Computed values

formula & case & method & remark & log10 of the forward rate constant in s⁻¹ at 200 °C & log10 of the forward rate constant in s⁻¹ at 300 °C & log10 of the forward rate constant in s⁻¹ at 400 °C \\
\hline
bond-breaking step CH$_3$CH(CH$_3$)OH* → CH$_3$C(CH$_3$)OH* + H* on chlorine-precovered iridium (111), 7.8 Cl nm⁻² & cell cross-section 1.03 nm^2 & harmonic transition-state theory on RPBE//rev-vdW-DF2 & the layer rearranges into a higher form than its reference, and a lower one may exist; the barrier may be too high, as the path starts above the reactants' lowest state; the search may have missed a lower arrangement of the layer; the barrier may be too low, as DFT didn't follow the whole path; may be too fast, as any rise to the separated fragments isn't counted; the reactant is unbound in this method, so this means little & 5.7 & 7.0 & 7.9 \\
elementary step CH$_3$OH* → CH$_2$OH* + H* on the Ru(10$\bar{1}$5) surface precovered by 2.4 Me-amd nm⁻² & 1.69 nm² cell, Me-amd: N,N'-dimethylacetamidinate & harmonic transition-state theory on RPBE//rev-vdW-DF2 & the reactant is unbound in this method, so this means little & 5.2 & 6.4 & 7.3 \\
the reaction RhO(chd)* → Rh(chd)* + O* on Rh(211) & chd: 1,3-cyclohexadiene & harmonic transition-state theory on optB88-vdW//rev-vdW-DF2 & the same calculation in rev-vdW-DF2 missed its lab check on barriers; an adsorbate's ring lies on the surface, and has nearly left its metal & 11.5 & 11.7 & 11.9 \\